First-principles data

- neutral complex [Hf(NH2O)(OH)3(H2O)2] in water, pentagonal bipyramidal, singlet, ligand bound by 1 O on N and 1 amine N; ligand, in any protonation state: hydroxylamine: B3LYP-D4/C-PCM with 12 explicit outer waters mean bond length from Hf to the ligand's O on N 2.109 Å, mean bond length from Hf to the ligand's amine N 2.261 Å, mean bond length from Hf to hydroxide 2.095 Å, mean bond length from Hf to water 2.268 Å, number of hydrogen bonds donated to the outer waters 6, number of hydrogen bonds accepted from the outer waters 7